When the (11-20) surface of GaInN2 (R-3m) (9.5 Å film) is calculated with PBE, the electron work function is 4.7 eV.